First-principles data

Formula	Space group	Case	Functional	ħω_p (DMFT, σ(ω) integrated from 0 to 0.5 eV) [eV]
orthorhombic CeFe2Al8	Pbam	u: 9.0, j: 0.95, double counting: fixed, bands: r2scan, kelvin: 600, wavelength: 5000	r2SCAN+DMFT at 600 K with U = 9 eV, J = 0.95 eV, a fixed double counting and no 4f levels on trivalent Ce, paramagnetic, from the conductivity under 0.5 eV	3.24